At the r2SCAN meta-GGA level, a (100) slab of BaAgCuSb2 (roughly 7 angstroms thick, using the ordered phase's crystallographic axes, outermost copper atoms replaced by cobalt) shows a total magnetic moment per atom of 0.25 μB per atom.

At the r2SCAN meta-GGA level, a (11-20) slab of CoCu2Al (roughly 8 Å in thickness, outermost Al sites occupied by Sn) shows a total magnetic moment per atom of 0.40 μB per atom.

At the GAM level, a (100) slab of WRh2Co (t_film ≈ 8 Å, surface ∥ parent {0001}_hex, Mo replacing the outermost Co) shows a total magnetic moment per atom of 0.18 μB per atom.

At the DFT (PBEsol) level, CoMn2S4 (C2/m) (remark: not the ground state) shows a total magnetic moment per atom of 0.40 μB per atom.

According to DFT (PBEsol), Zr4Ir4FeCoNi2Al4 (I-42m) has a total magnetic moment per atom of 0.10 μB per atom.

At the r2SCAN meta-GGA level, Fe5Ni7 (C2/m) shows a total magnetic moment per atom of 1.60 μB per atom.

At the r2SCAN meta-GGA level, ScFe5 (P6/mmm) shows a total magnetic moment per atom of 1.94 μB per atom.

According to DFT-LDA, UHg2(10-10) surface (P6/mmm) (8.8 Å slab) has a total magnetic moment per atom of 1.08 μB per atom.

According to optB86b-vdW+SOC, NpAsS (P4/nmm) has a total magnetic moment per atom of 1.03 μB per atom.

According to r2SCAN meta-GGA, YMnVSi2(100) surface (I-4m2) (5.7 Å slab) (remark: doubtful) has a total magnetic moment per atom of 0.94 μB per atom.

At the HISS level, rutile MoO2(110) surface (6.5 Å slab) shows a total magnetic moment per atom of 0.67 μB per atom.

At the r²SCANh level, ilmenite-type NaMnCl3 shows a total magnetic moment per atom of 1.00 μB per atom.